Simulation summary

Pd2Au3In2Sb3 (P2/m) / PBEsol / mean atomic volume 21.0 Å3/atom
IrPd3 (P-6m2), at 2 GPa / PET-OMat-S (machine-learned potential) / mean atomic volume 14.9 Å3/atom